[LAK on r²SCAN geometries] amorphous InGaZnO_x (In/Ga/Zn molar ratio 5/1/3), nearest metal to an H on metal at an O vacancy holding two H (charge 0) (remark: such values missed their lab check, which had only other elements; a learned potential made the glass; some sites include a lasting rearrangement of the glass): size of the quadrupole coupling C_Q of ¹¹⁵In (mean over 8 sites where that is In) = 258 MHz, size of the quadrupole coupling C_Q of ¹¹⁵In (lowest of 8 sites where that is In) = 160 MHz, size of the quadrupole coupling C_Q of ¹¹⁵In (highest of 8 sites where that is In) = 437 MHz, scatter (1σ) of the size of the quadrupole coupling C_Q of ¹¹⁵In (over 8 sites where that is In) = 99 MHz, size of the quadrupole coupling C_Q of ¹¹⁵In (mean over the 4 sites where it's bonded to 4 O and 1 H) = 203 MHz, size of the quadrupole coupling C_Q of ¹¹⁵In (mean over the 3 sites where it's bonded to 5 O and 1 H) = 271 MHz
[LAK on r²SCAN geometries] amorphous indium zinc oxide with an atomic In:Zn ratio of 5:1, nearest metal to an H on metal at an O vacancy holding one H (charge +1) (remark: such values missed their lab check, which had only other elements; a learned potential made the glass; some sites include a lasting rearrangement of the glass): size of the quadrupole coupling C_Q of ¹¹⁵In (mean over 14 sites where that is In) = 206 MHz, size of the quadrupole coupling C_Q of ¹¹⁵In (lowest of 14 sites where that is In) = 136 MHz, size of the quadrupole coupling C_Q of ¹¹⁵In (highest of 14 sites where that is In) = 364 MHz, scatter (1σ) of the size of the quadrupole coupling C_Q of ¹¹⁵In (over 14 sites where that is In) = 75 MHz, size of the quadrupole coupling C_Q of ¹¹⁵In (mean over the 7 sites where it's bonded to 4 O and 1 H) = 221 MHz, size of the quadrupole coupling C_Q of ¹¹⁵In (mean over the 6 sites where it's bonded to 5 O and 1 H) = 162 MHz
[HSE06 on r²SCAN geometries] amorphous In-Ga-Zn oxide (In:Ga:Zn = 3:1:1), nearest metal to an H on metal at an O vacancy holding one H (charge -1; with two electrons trapped on metals) (remark: such values missed their lab check, which had only other elements; a learned potential made the glass; most sites may ionize in a larger cell; some sites include a lasting rearrangement of the glass; most sites are probably less stable than at charge +1): size of the quadrupole coupling C_Q of ¹¹⁵In (mean over 11 sites where that is In) = 298 MHz, size of the quadrupole coupling C_Q of ¹¹⁵In (lowest of 11 sites where that is In) = 162 MHz, size of the quadrupole coupling C_Q of ¹¹⁵In (highest of 11 sites where that is In) = 459 MHz, scatter (1σ) of the size of the quadrupole coupling C_Q of ¹¹⁵In (over 11 sites where that is In) = 80 MHz, size of the quadrupole coupling C_Q of ¹¹⁵In (mean over the 4 sites where it's bonded to 4 O and 1 H) = 354 MHz, size of the quadrupole coupling C_Q of ¹¹⁵In (mean over the 6 sites where it's bonded to 5 O and 1 H) = 262 MHz